compound, system, theory, remark, result
gaseous CoHCl(CO)3, -, ωB97M-V//ωB97X-D3(BJ), -, spin multiplicity of the ground state 2
breakdown of CH3OH* into CH3* and OH* on an Mo(110) surface carrying a preadsorbed Br layer of 6.2 atoms per nm², 1.12 nm² cell, rev-vdW-DF2, not checked against measurements, ΔE_rxn (species adsorbed separately) -1.37 eV
isolated neutral Sc–Mn atom pair, lowest electronic state found, scalar-relativistic r2SCAN, -, E(next) − E(lowest) for the electron configurations found at R = 1.2 Å 0.67 eV; E(next) − E(lowest) for the electron configurations found at R = 1.3 Å 0.02 eV; E(next) − E(lowest) for the electron configurations found at R = 1.4 Å 0.17 eV; E(next) − E(lowest) for the electron configurations found at R = 1.6 Å 0.25 eV; E(next) − E(lowest) for the electron configurations found at R = 1.8 Å 0.48 eV; E(next) − E(lowest) for the electron configurations found at R = 2 Å 0.33 eV
pristine α-Al2O3(0001), "etch step F2(g) → F (on 1 Al) + F (on 1 O) (F2 breaking its F-F bond), 1.37 nm² cell", r2SCAN+rVV10, -, ΔE_ZPE for forming the product from the separated reactants 0.03 eV